Calculated properties

When gaseous Co(allyl)(CO) (name: (allyl)(carbonyl)cobalt) is calculated with ωB97M-V//ωB97X-D3(BJ) (remark: spin-contaminated), the C 2p character of the orbital vacated on vertical ionization is 71 %, the Co 3d character of the orbital vacated on vertical ionization is 12 %, the Co 4s character of the orbital vacated on vertical ionization is 9 %, the weight of the vertical-ionisation hole orbital outside the span of the occupied free-atom shells is 4 % and the r_rms (ionized orbital, vertical ionization) is 2.0 angstrom. When gaseous RhCp(CO)2 (name: dicarbonyl(cyclopentadienyl)rhodium) is calculated with ωB97M-V//ωB97X-D3(BJ), the C 2p character of the orbital vacated on vertical ionization is 60 %, the Rh 4d character of the orbital vacated on vertical ionization is 29 %, the O 2p character of the orbital vacated on vertical ionization is 9 % and the r_rms (ionized orbital, vertical ionization) is 2.1 angstrom. When gaseous SnH3(vinyl) (name: trihydrido(vinyl)tin) is calculated with ωB97M-V//ωB97X-D3(BJ), the C 2p character of the orbital vacated on vertical ionization is 85 %, the H 1s character of the orbital vacated on vertical ionization is 10 % and the r_rms (ionized orbital, vertical ionization) is 1.7 angstrom. When gaseous GeMe3(iPr) (name: isopropyltrimethylgermane) is calculated with ωB97M-V//ωB97X-D3(BJ), the C 2p character of the orbital vacated on vertical ionization is 61 %, the Ge 4p character of the orbital vacated on vertical ionization is 18 %, the H 1s character of the orbital vacated on vertical ionization is 18 % and the r_rms (ionized orbital, vertical ionization) is 2.0 angstrom. When gaseous PdH(acac) (name: (acetylacetonato)hydridopalladium) is calculated with ωB97M-V//ωB97X-D3(BJ), the C 2p character of the orbital vacated on vertical ionization is 55 %, the O 2p character of the orbital vacated on vertical ionization is 36 %, the Pd 4d character of the orbital vacated on vertical ionization is 5 % and the r_rms (ionized orbital, vertical ionization) is 1.8 angstrom. When gaseous InMe2(iBu) (name: isobutyldimethylindium) is calculated with ωB97M-V//ωB97X-D3(BJ), the C 2p character of the orbital vacated on vertical ionization is 70 %, the In 5p character of the orbital vacated on vertical ionization is 12 %, the H 1s character of the orbital vacated on vertical ionization is 10 % and the r_rms (ionized orbital, vertical ionization) is 2.1 angstrom. We ran ωB97M-V//ωB97X-D3(BJ) on gaseous InCl2(dmp) (name: dichloro(3-dimethylaminopropyl)indium) and found that its C 2p character of the orbital vacated on vertical ionization is 50 %, its Cl 3p character of the orbital vacated on vertical ionization is 20 %, its N 2p character of the orbital vacated on vertical ionization is 9 %, its H 1s character of the orbital vacated on vertical ionization is 8 %, its In 5p character of the orbital vacated on vertical ionization is 4 % and its r_rms (ionized orbital, vertical ionization) is 2.2 angstrom. We ran ωB97M-V//ωB97X-D3(BJ) on gaseous Cr(CO)2 (name: dicarbonylchromium) (remark: spin-contaminated) and found that its C 2p character of the orbital vacated on vertical ionization is 40 %, its Cr 3d character of the orbital vacated on vertical ionization is 35 %, its O 2p character of the orbital vacated on vertical ionization is 22 % and its r_rms (ionized orbital, vertical ionization) is 1.7 angstrom. We ran ωB97M-V//ωB97X-D3(BJ) on gaseous GaCl2(OSiMe3) (name: dichloro(trimethylsiloxo)gallium) and found that its C 2p character of the orbital vacated on vertical ionization is 53 %, its O 2p character of the orbital vacated on vertical ionization is 25 %, its Si 3p character of the orbital vacated on vertical ionization is 8 %, its H 1s character of the orbital vacated on vertical ionization is 6 % and its r_rms (ionized orbital, vertical ionization) is 1.9 angstrom. We ran ωB97M-V//ωB97X-D3(BJ) on gaseous WCp(CO) (name: carbonyl(cyclopentadienyl)tungsten) (remark: a ground state's spin is unsure) and found that its C 2p character of the orbital vacated on vertical ionization is 45 %, its W 5d character of the orbital vacated on vertical ionization is 35 %, its O 2p character of the orbital vacated on vertical ionization is 14 %, its weight of the vertical-ionisation hole orbital outside the span of the occupied free-atom shells is 6 % and its r_rms (ionized orbital, vertical ionization) is 2.0 angstrom. When gaseous CHBr2 (name: dibromomethyl radical) is calculated with ωB97M-V//ωB97X-D3(BJ), the C 2p character of the orbital vacated on vertical ionization is 57 %, the Br 4p character of the orbital vacated on vertical ionization is 38 % and the r_rms (ionized orbital, vertical ionization) is 1.7 angstrom. When gaseous Pt(allyl)2 (name: bis(allyl)platinum) is calculated with ωB97M-V//ωB97X-D3(BJ), the C 2p character of the orbital vacated on vertical ionization is 79 %, the Pt 5d character of the orbital vacated on vertical ionization is 16 % and the r_rms (ionized orbital, vertical ionization) is 2.1 angstrom. When gaseous CHBr (name: bromomethylene) is calculated with ωB97M-V//ωB97X-D3(BJ) (remark: a ground state's spin is unsure), the C 2p character of the orbital vacated on vertical ionization is 48 %, the Br 4p character of the orbital vacated on vertical ionization is 30 %, the C 2s character of the orbital vacated on vertical ionization is 17 % and the r_rms (ionized orbital, vertical ionization) is 1.5 angstrom. We ran ωB97M-V//ωB97X-D3(BJ) on gaseous Ga(tBu)3 (name: tris(tert-butyl)gallium) and found that its C 2p character of the orbital vacated on vertical ionization is 62 %, its H 1s character of the orbital vacated on vertical ionization is 17 %, its Ga 4p character of the orbital vacated on vertical ionization is 16 % and its r_rms (ionized orbital, vertical ionization) is 2.4 angstrom. When gaseous Si(allyl)Me3 (name: (allyl)trimethylsilane) is calculated with ωB97M-V//ωB97X-D3(BJ), the C 2p character of the orbital vacated on vertical ionization is 87 %, the Si 3p character of the orbital vacated on vertical ionization is 6 %, the H 1s character of the orbital vacated on vertical ionization is 4 % and the r_rms (ionized orbital, vertical ionization) is 1.9 angstrom. When gaseous Pd(allyl)2 (name: bis(allyl)palladium) is calculated with ωB97M-V//ωB97X-D3(BJ), the C 2p character of the orbital vacated on vertical ionization is 96 % and the r_rms (ionized orbital, vertical ionization) is 2.3 angstrom.